Compound & Symmetry & System & Theory & Remark & Result \\
\hline
Ni2Cu2N & P4/mmm & -0.8% uniaxial strain along [110] & GGA-PBE & doubtful & density of states within about 0.2 eV of the Fermi energy 0.616 states/eV per atom; spin polarization ratio near the Fermi energy -38.22 % \\
CaTiMoO6 & P312 & - & LAK & doubtful & reciprocal of the direction-averaged inverse hole effective mass 2.042 m_e \\
Pb2CdSn2Te5 & P4mm & - & r²SCAN & - & computed E$_g$ 0.00 eV \\
2H-tungsten diselenide & - & -1.5% equibiaxial strain in (0001) & rev-vdW-DF2 & - & energy relative to the unstrained structure 6.752 meV atom⁻¹; ⟨σ$_∥$⟩ (tension positive) -3.523 GPa \\
Y$_2$Sc$_2$InN$_5$ & R3m & - & WC & - & computed smallest direct gap 1.184 eV \\
GeSc2Se2Te2 & I-4m2 & +0.8% biaxial strain in the (001) plane & HSE & doubtful: the step to a band edge, which was taken from another method's bands, may not hold here & computed smallest direct gap 0.935 eV \\
Al$_2$CTe & R3m & +4.5% shear, axes [1$\bar{1}$00] and [0001] & rev-vdW-DF2 & without LO-TO splitting & highest-frequency Γ mode without LO–TO splitting 676 cm^-1 \\
Tl$_6$Sb$_5$Bi & P$\bar{4}$m2 & lattice fixed to that of In$_6$Sb$_5$Bi & GGA-PBE & doubtful & density of states within about 0.4 eV of the Fermi energy 0.179 states/eV per atom \\
SnSi$_7$ & R3 & - & GGA-PBEsol & - & mean atomic volume 19.3 A^3/atom \\
In8SnSiO16 & P-1 & at 6 GPa & PBE0@PBE & - & computed E$_g$ 3.57 eV \\
Ga$_3$Al$_2$P$_2$Sb$_3$ & Cm & - & WC & - & reciprocal of the direction-averaged inverse hole effective mass 0.248 m_e \\
CsCl-type tin antimonide & Pm$\bar{3}$m & - & GGA-PBE & - & heat of formation 0.13 eV per atom \\